- CsLaO2 (P63/mmc, hexagonal): DFT-HSE06 theoretical energy gap 4.28 eV